Calculated properties

A Zn atom (bonded to 3 O and 1 H; to 4 O without the defect; 1.70 Å from the defect) at an O vacancy holding two H (charge +2; as one H on metal and a hydroxyl; the missing O was bonded to 1 In, 1 Ga and 2 Zn; nearest metals Ga at 1.9 Å, Zn at 2.1 Å, Zn at 2.5 Å, In at 2.6 Å and Ga at 3.5 Å) in InGaZnO4 (amorphous, quench rate = 3 K/ps) was studied in r2SCAN meta-GGA (remark: not checked against measurements; a learned potential made the glass; includes a lasting rearrangement of the glass; without the cell's charged background, about 0.2 eV higher per unit of positive charge; with the core hole its sign may differ), where its ΔE_B(Zn 1s, initial state) with respect to the pristine-film Zn average equals 0.44 eV and its Zn 1s BE shift (initial state only, same atom, defective minus pristine) equals 0.46 eV.